First-principles data

Task: estimate the optB88-vdW result for tetragonal Ta$_{4}$BC in I422, no. 97 (remark: doubtful: it includes the strain energy of another functional's geometry).
Answer: energy of mixing from Ta2B and Ta2C in the I4/mcm structure 0.277 meV/atom